trigonal Ga2In2STe3 (space group No. 156), +3% biaxial strain in (0001), no Poisson relaxation
functional: HISS
calculated smallest direct gap: 0.919 eV

Al2Se2Te (space group I41md), -1.5% uniaxial strain along [100]
functional: HSE06
calculated smallest direct gap: 3.409 eV

tetragonal Al6P2As3Sb (space group No. 115)
functional: PBEsol
elastic constant C33: 106.2 GPa
elastic constant C44: 49.41 GPa
Poisson's ratio (Hill average): 0.274
Vickers hardness (empirical estimate): 5.862 GPa
longitudinal speed of sound in a polycrystal: 6.022 km/s
transverse speed of sound in a polycrystal: 3.360 km/s

orthorhombic CuIrCa (space group No. 74)
functional: HSE06
calculated band gap: 0.00 eV

NaAgGa2Te4 (space group I-4)
functional: PBEsol
transverse speed of sound in a polycrystal: 1.258 km/s
elastic Debye temperature: 133.9 K

tetragonal Cu2BaP4 (space group No. 139)
functional: PBEsol
remark: without LO-TO splitting
highest zone-center phonon: 479 cm⁻¹

chalcopyrite MgGeAs2
functional: OFR2
volume: 24.3 Å³ per atom

Ba2CrSbSO5 (space group I4mm)
functional: r2SCAN
formation energy: -2.12 eV per atom

trigonal Nb2TiBaO8 (space group No. 164), uniaxially strained by -3% along [11-20]
functional: PBEsol
energy relative to the unstrained cell: 3.893 meV/atom
uniaxial stress, positive in tension: -2.445 GPa

tetragonal Sc2MgGeN4 (space group No. 121)
functional: PBEsol
hole mass (harmonic mean over directions): 4.036 m_e
shear modulus (Hill average): 49.30 GPa
Young's modulus (Hill average): 132.9 GPa
elastic constant C11: 185.8 GPa
elastic constant C12: 123.9 GPa

rhombohedral Al3Pt4La (space group No. 166), (11-20) biaxial strain, ε = +2.25%
functional: PBEsol
lowest optical phonon at the zone centre (negative if imaginary): 60.37 cm⁻¹

trigonal Ge3SSe5 (space group No. 156)
functional: rev-vdW-DF2
density of states within about 0.2 eV of the Fermi level: 0.325 states/eV per atom

triclinic MoNb2O8 (space group No. 1)
functional: r2SCAN
static dielectric constant: 22.6

monoclinic Sn3S2Se4 (space group No. 8), +1.5% biaxial strain in (001), no Poisson relaxation
functional: r2SCAN+D3(BJ)
energy relative to the unstrained cell: 3.117 meV/atom
mean in-plane stress, positive in tension: 1.260 GPa

cubic Al4NbZr (space group No. 216)
functional: OFR2
calculated band gap: 0.00 eV

cubic InCu4Sc (space group No. 216)
functional: r2SCAN
lattice constant a: 7.014 Å
density: 7.968 g/cm³
mean distance to the nearest neighbour: 2.621 Å
shortest distance from In to its first shell of neighbours: 2.908 Å
longest distance from In to its first shell of neighbours: 3.037 Å

Ba2CaF6 (space group Immm)
functional: SevenNet-0 (machine-learned potential)
formation energy: -3.85 eV per atom

tetragonal AgMgCsTe2 (space group No. 119)
functional: PET-OMAD-S+D3(BJ) (machine-learned potential)
volume: 29.7 Å³ per atom

tetragonal Tl2HgCdCl2 (space group No. 115)
functional: LDA
volume: 26.5 Å³ per atom

orthorhombic Al2GaN3 (space group No. 71), uniaxially strained by -2.4% along [010]
functional: PBEsol
remark: without LO-TO splitting
highest zone-center phonon: 684 cm⁻¹

L12 Ru3Nb, (111) biaxial strain, ε = -0.8%
functional: PBEsol
density of states within about 0.2 eV of the Fermi level: 1.050 states/eV per atom
mean Fermi velocity: 5.042 10⁵ m/s
energy relative to the unstrained cell: 3.598 meV/atom
mean in-plane stress, positive in tension: -5.167 GPa

hexagonal Nb2Ca4S9 (space group No. 176)
functional: PBEsol
remark: doubtful
hole mass (harmonic mean over directions): 1.009 m_e

tetragonal Zn2K3F7 (space group No. 139), (100) biaxial strain, ε = +2.4%
functional: optB88-vdW
energy relative to the unstrained cell: 6.068 meV/atom
mean in-plane stress, positive in tension: 2.509 GPa

VMo (space group Cmmm)
functional: PBEsol
volume: 14.1 Å³ per atom